Calculated properties

crystal; symmetry; case; functional; remark; result
Hf₂Al; I4/mmm; -; PET-OMat-S (machine-learned potential); -; "elastic stiffness constant C44 111.2 GPa; Poisson's ratio (Voigt–Reuss–Hill average) 0.325; longitudinal wave velocity of the polycrystalline aggregate 3.972 km/s; polycrystalline shear wave velocity 2.024 km/s; Debye temperature derived from elastic moduli 247.4 K"
Ga3AlNP3; Pmm2; -; r2SCAN+rVV10; -; directionally averaged hole effective mass (harmonic mean) 0.262 m0
Al₂Ga₃P₄As; R3m; -; GFN1-xTB (tight binding); -; volume 22 A^3/atom
Ni₂CuAl₄; C2/m; -; rev-vdW-DF2; doubtful: it includes the strain energy of another functional's geometry; formation energy -0.3 eV atom⁻¹
Rb₂Sn₂PBi; P3m1; -; SCAN; -; calculated band gap Eg 0.0 eV
TaVTi2Se8; P-1; -; r2SCAN+rVV10; -; formation energy -1.1 eV atom⁻¹
SrMgPd₄Sn₂; R3̄m; -; r2SCAN meta-GGA; -; "cell length a 4.541 Å; unit-cell parameter c 27.05 Å; mass density 7.990 g/cc; average nearest-neighbour interatomic distance 2.725 Å"
WCuAl; Imma; -; OFR2; doubtful: it includes the strain energy of another functional's geometry; formation energy -0.1 eV atom⁻¹
C₇H₅P; Pc; -; r2SCAN+rVV10; doubtful; directionally averaged hole effective mass (harmonic mean) 2.423 m0
TaAs; I4₁md; uniaxial strain ∥ [100]: +1%; HISS; -; volume 17 A^3/atom
V₂MoAl; P4₂/mmc; -; DFT-LDA; -; formation energy -0.2 eV atom⁻¹
Cu₂CdGeTe₄; I4̄; -; DFT (PBEsol); -; volume 28 A^3/atom